formula; space group; theory; result
HfPu2S6Tl3; No. 12; r²SCAN+rVV10; "abs(m_spin) on Pu (SOC) 4.70 Bohr magnetons; total ms (with SOC) 10.62 μB per formula unit"
CsI4NiRb; No. 11; r²SCAN+U+rVV10; abs(m_spin) on Ni (SOC) 1.57 Bohr magnetons
Ga20Pt11U4; No. 12; r2SCAN; abs(m_spin) on U (SOC) 2.19 Bohr magnetons
CrCu3S2Te2; No. 35; r2SCAN; abs(m_spin) on Cr (SOC) 1.92 Bohr magnetons
CrV6Sb3O24; R3; r²SCAN+U; "abs(m_spin) on Cr (SOC) 2.33 Bohr magnetons; total ms (with SOC) 3.00 μB per formula unit"
Ni3Pt; No. 12; r2SCAN; "abs(m_spin) on Pt (SOC) 0.28 Bohr magnetons; total ms (with SOC) 2.58 μB per formula unit"
Br6MgNaU; No. 163; r²SCAN+U; "abs(m_spin) on U (SOC) 2.68 Bohr magnetons; total ms (with SOC) 2.90 μB per formula unit"
Cl2Pa2Rb3S5; No. 139; r²SCAN+rVV10; abs(m_spin) on Pa (SOC) 0.38 Bohr magnetons